Task: estimate the B3LYP-D4/C-PCM with no outer waters result for aqueous [SiO(C6H5O)(OH)2]⁻ (tetrahedral, singlet, ligand bound by 1 phenolic O; ligand, in any protonation state: phenolate).
Answer: r(Si–O_phenolic) 1.691 angstrom, d(Si–O_oxo) 1.563 angstrom and Si–OH bond length 1.665 angstrom